When the band of the antisymmetric C-H stretch of CH3 bonded to N (the lower in wavenumber of 2 such; 4 modes per cell) at the reacting site after the step O-SiMe3* + SiH(NMe2)3 → O-SiH(NMe2)2* + SiMe3(NMe2) (earlier: SiMe3(NMe2) binds at O-H and loses NMe2 as HNMe2) on α-cristobalite SiO2(101) surface with 4.9 single silanol groups per nm² (1.6 nm² supercell) is calculated with GGA-PBEsol (remark: not checked against measurements; the product may have lower forms), the I_IR per cell (E ⊥ surface) is 40 km/mol.